{"compound": "single Ru adatom on 1 ML pseudomorphic Zn/Cu(111)", "method": "r2SCAN+rVV10", "remark": "not checked against measurements; the adatom is metastable, as it's lower once it enters or rearranges the surface; functionals disagree on its spin; the added element's arrangement is assumed", "Ea for hopping along the fast-diffusion direction [eV]": 0.317}
{"compound": "Cu monomer on Mo(110) with a quarter of the first-layer atoms replaced by Mg", "method": "r2SCAN+rVV10", "remark": "not checked against measurements; the added element's arrangement is assumed", "Ea for hopping along the fast-diffusion direction [eV]": 0.719}
{"compound": "Ru self-adatom on Ru(0001) in the presence of 0.25 ML O", "method": "r2SCAN+rVV10", "remark": "not checked against measurements; the adatom is metastable, as it's lower once it enters or rearranges the surface; the slab's magnetism may be an artefact; the added element's arrangement is assumed", "Ea for hopping along the fast-diffusion direction [eV]": 0.556}